First-principles data

CGe<sub>5</sub>Si<sub>6</sub> [P3m1], -0.8% isotropic strain within the (0001) plane
functional: GFN1-xTB (tight binding)
density of states within about 0.4 eV of the Fermi level: 0.098 states/eV per atom
energy relative to the unstrained cell: 1.689 meV/atom
mean in-plane stress, positive in tension: -1.571 GPa

WMoSe<sub>4</sub> (tungsten molybdenum selenide), nanosheet, in-plane ε<sub>xx</sub> = ε<sub>yy</sub> = +1%
functional: PW91
hole mass (harmonic mean over directions): 0.526 m_e

pyrochlore La<sub>2</sub>O<sub>7</sub>Ti<sub>2</sub>, +2% isotropic strain within the (001) plane
functional: r²SCAN
lowest optical phonon at the zone centre (negative if imaginary): -176.8 cm⁻¹

GaSc<sub>3</sub>O<sub>6</sub> (gallium scandium oxide) [R-3], at a pressure of 12 GPa
functional: r²SCAN
static dielectric constant: 15

β-WB [Cmcm], at 10 GPa
functional: GGA-PBE
calculated band gap: 0.0 eV
lab value: WB (β, orthorhombic Bf CrB-type, Cmcm) at ambient pressure: band gap = 0 eV (metallic, no gap)

WMoN (tungsten molybdenum nitride) [I4<sub>1</sub>md], ε_[110] = +1%, uniaxial
functional: GGA-PBE
density of states within about 0.2 eV of the Fermi level: 0.614 states/eV per atom
energy relative to the unstrained cell: 1.438 meV/atom
uniaxial stress, positive in tension: 3.896 GPa

Mo-Ru compound MoRu [P4/mmm]
functional: GGA-PBEsol
mean distance to the nearest neighbour: 2.719 Å
lattice constant a: 2.746 Å
lattice constant c: 3.806 Å
mean distance from the Mo site to its 12 nearest neighbours: 2.728 Å

Ba<sub>5</sub>SrMn<sub>6</sub>O<sub>18</sub> (barium strontium manganese oxide) [P-6m2]
functional: r²SCAN
net magnetic moment: 0.0 μB/atom

In<sub>4</sub>SSe<sub>2</sub>Te [R3m]
functional: LDA
calculated smallest direct gap: 0.182 eV

WTe<sub>2</sub> (tungsten telluride), nanosheet
functional: GGA-PBE
lowest optical phonon at the zone centre (negative if imaginary): 115.4 cm⁻¹

Ge<sub>4</sub>Pb<sub>2</sub>SiSn [Amm2], +0.75% isotropic strain within the (010) plane
functional: GGA-PBE
energy relative to the unstrained cell: 0.943 meV/atom
mean in-plane stress, positive in tension: 0.672 GPa

GaNbO<sub>4</sub> (gallium niobium oxide) [Cmmm]
functional: HSE06
calculated smallest direct gap: 3.048 eV